DFT results

intermetallic Ta5Mo2 (101) (I4/mmm, #139), 9.6 Å film by GGA-PBEsol -> E_vac − E_F 3.97 eV